First-principles data

Zr2RuPtNi2Si4 (space group C222) / WC (remark: doubtful: it includes the strain energy of another functional's geometry) / formation energy referenced to the I-4m2 phases of ZrRuNiSi2 and ZrPtNiSi2 -8.977 meV per atom